Calculated properties

compound & space group & system & functional & frequency at which the normalised accumulated lattice thermal conductivity for 100 nm crystallites reaches 50% [cm-1] & frequency at which the normalised accumulated lattice thermal conductivity for 100 nm crystallites reaches 90% [cm-1] \\
\hline
AgMnS$_{4}$Sn & No. 74 & at 300 K & r2SCAN & 45 & 212 \\
RbLa$_2$NbO$_6$ & C2/m, monoclinic & temp. 300 K & r2SCAN & 58 & 253 \\
InGa$_2$Sb$_3$ & Cc, monoclinic & temp. 600 K & r²SCAN+rVV10 & 45 & 106 \\
BiNi$_2$InO$_6$ & R3, rhombohedral & temp. 300 K & r²SCAN+U & 78 & 162 \\